Simulation summary

MACE-MPA-0 (machine-learned potential) predicts that trirutile Ta2VO6 (+1% (100) biaxial strain) (remark: not the ground state) has a strain-induced change in total energy of 1.720 meV/atom and a direction-averaged in-plane stress σip (positive for tension) of 2.327 GPa.
Vashishta (force field) predicts that 33R-SiC [R3m] (-2.4% (10-10) biaxial strain) has a strain-induced change in total energy of 16.59 meV/atom and a direction-averaged in-plane stress σip (positive for tension) of -10.98 GPa.
PET-OMAD-S (machine-learned potential) predicts that ZrTi2C3 [Immm] (strained +2.4% in shear between [100] and [001]) has a strain-induced change in total energy of 3.751 meV/atom and a shear stress of 4.617 GPa.
GFN1-xTB (tight binding) predicts that Bi4Te4SeS [P2/m] (-2.25% uniaxial strain along [010]) has a strain-induced change in total energy of 1.509 meV/atom and a uniaxial stress σ (positive in tension) of -0.771 GPa.
MACE-MPA-0 (machine-learned potential) predicts that Cu2CoI4 [Fmm2] (+2.25% biaxial strain in the (001) plane) has a strain-induced change in total energy of 2.090 meV/atom and a direction-averaged in-plane stress σip (positive for tension) of 0.466 GPa.
PET-OMat-S (machine-learned potential) gives La4ZnCdAs8 [I-42m] (+1.5% [100] uniaxial strain) a strain-induced change in total energy of 1.804 meV/atom and a uniaxial stress σ (positive in tension) of 1.520 GPa.
PET-OMat-S (machine-learned potential) predicts that antifluorite K2SnCl6 (-1% (001) biaxial strain) has a strain-induced change in total energy of 0.351 meV/atom and a direction-averaged in-plane stress σip (positive for tension) of -0.185 GPa.
EAM (force field) predicts that Fe3CoPt2Ni2 [Pmmm] (-0.75% uniaxial strain along [100]) has a strain-induced change in total energy of 0.123 meV/atom and a uniaxial stress σ (positive in tension) of -0.457 GPa.
SevenNet-l3i5 (machine-learned potential) predicts that CaSnC2O6 [R-3] ((0001) plane strained biaxially by +3%, remaining dimensions unchanged) has a strain-induced change in total energy of 12.16 meV/atom and a direction-averaged in-plane stress σip (positive for tension) of 4.531 GPa.
PET-OMat-S (machine-learned potential) predicts that Fe5Sn [P-3m1] (-1.5% (0001) biaxial strain) has a strain-induced change in total energy of 5.218 meV/atom and a direction-averaged in-plane stress σip (positive for tension) of -4.338 GPa.
r2SCAN0 gives Chevrel-phase Mo3Te4 ((11-20) plane strained biaxially by +1.6%, remaining dimensions unchanged) a strain-induced change in total energy of 3.464 meV/atom and a direction-averaged in-plane stress σip (positive for tension) of 1.295 GPa.
HSE predicts that CaSb2RuO6 [R3] (-1.5% [0001] uniaxial strain) (remark: doubtful) has a strain-induced change in total energy of 0.873 meV/atom and a uniaxial stress σ (positive in tension) of -1.074 GPa.
SevenNet-l3i5 (machine-learned potential) predicts that CdHgS2 [R3m] ((10-10) plane strained biaxially by +1.5%, remaining dimensions unchanged) has a strain-induced change in total energy of 4.187 meV/atom and a direction-averaged in-plane stress σip (positive for tension) of 1.625 GPa.
SOGGA gives InGaO3 II (strained +1.5% in shear between [1-100] and [0001]) a strain-induced change in total energy of 0.752 meV/atom and a shear stress of 1.389 GPa.
GGA-PBEsol predicts that α-quartz SiO2 (strained +4.5% in shear between [0001] and [11-20]) has a strain-induced change in total energy of 4.271 meV/atom and a shear stress of 2.328 GPa.
SevenNet-l3i5+D3(BJ) (machine-learned potential) predicts that Cd3SSe2 [P3m1] (uniaxial [0001] strain of +3.6%, laterally clamped) has a strain-induced change in total energy of 8.918 meV/atom and a uniaxial stress σ (positive in tension) of 2.852 GPa.
r2SCAN+D3(BJ) gives WMo2S2Se4 [Cm] (-3.6% (001) biaxial strain) a strain-induced change in total energy of 23.72 meV/atom and a direction-averaged in-plane stress σip (positive for tension) of -5.814 GPa.
PET-OMat-S (machine-learned potential) predicts that Y3Ge7 [Cmmm] ((001) plane strained biaxially by +3.6%, remaining dimensions unchanged) has a strain-induced change in total energy of 25.11 meV/atom and a direction-averaged in-plane stress σip (positive for tension) of 4.956 GPa.
GGA-PBEsol gives TaCo4Cu [F-43m] (+4.5% biaxial strain in the (001) plane) a strain-induced change in total energy of 46.72 meV/atom and a direction-averaged in-plane stress σip (positive for tension) of 13.09 GPa.
PET-OMat-S (machine-learned potential) predicts that EuCa6 [R-3] (+2.4% biaxial strain in the (0001) plane, other dimensions held) has a strain-induced change in total energy of 5.536 meV/atom and a direction-averaged in-plane stress σip (positive for tension) of 0.813 GPa.
SevenNet-0 (machine-learned potential) predicts that FeIr2Co [Pmmn] ((001) plane strained biaxially by +2%, remaining dimensions unchanged) has a strain-induced change in total energy of 16.63 meV/atom and a direction-averaged in-plane stress σip (positive for tension) of 9.972 GPa.
rev-vdW-DF2 gives Ge4SeTe3 [Pmc2_1] ((001) plane strained biaxially by +3%, remaining dimensions unchanged) a strain-induced change in total energy of 14.58 meV/atom and a direction-averaged in-plane stress σip (positive for tension) of 2.683 GPa.
SevenNet-l3i5 (machine-learned potential) gives Ge5Si4C [Imm2] (+0.5% (001) biaxial strain) a strain-induced change in total energy of 0.317 meV/atom and a direction-averaged in-plane stress σip (positive for tension) of 0.521 GPa.
MACE-MPA-0+D3(BJ) (machine-learned potential) predicts that SiP2O6F2 [P-3] (-1.5% biaxial strain in the (0001) plane) has a strain-induced change in total energy of 2.193 meV/atom and a direction-averaged in-plane stress σip (positive for tension) of -1.939 GPa.
PET-OMat-S (machine-learned potential) gives Li3In2 [R-3m] (-1% (0001) biaxial strain) a strain-induced change in total energy of 1.076 meV/atom and a direction-averaged in-plane stress σip (positive for tension) of -0.939 GPa.
SevenNet-l3i5 (machine-learned potential) predicts that CsKUBr6 [F-43m] (+1% biaxial strain in the (111) plane) has a strain-induced change in total energy of 0.388 meV/atom and a direction-averaged in-plane stress σip (positive for tension) of 0.163 GPa.
Stillinger-Weber (force field) predicts that Hg3ZnSe4 [Amm2] (+0.5% (100) biaxial strain) has a strain-induced change in total energy of 0.377 meV/atom and a direction-averaged in-plane stress σip (positive for tension) of 0.453 GPa.
PET-OMat-S (machine-learned potential) gives Ca2CuGe2 [C2/m] (+1% [100] uniaxial strain) a strain-induced change in total energy of 0.523 meV/atom and a uniaxial stress σ (positive in tension) of 0.772 GPa.
GGA-PBEsol predicts that rock-salt YN (-1.5% (111) biaxial strain) has a strain-induced change in total energy of 8.158 meV/atom and a direction-averaged in-plane stress σip (positive for tension) of -6.001 GPa.
GGA-PBEsol gives beta-HgS (+3.6% [110] uniaxial strain) a strain-induced change in total energy of 4.531 meV/atom and a uniaxial stress σ (positive in tension) of 1.653 GPa.
r²SCAN gives PdCu2Al3 [P4/mmm] (-1.6% (001) biaxial strain) (remark: doubtful) a strain-induced change in total energy of 0.718 meV/atom.
GFN1-xTB (tight binding) gives spinel ZnGa2O4 [Fd-3m] ((001) plane strained biaxially by +1.5%, remaining dimensions unchanged) a strain-induced change in total energy of 3.083 meV/atom and a direction-averaged in-plane stress σip (positive for tension) of 2.709 GPa.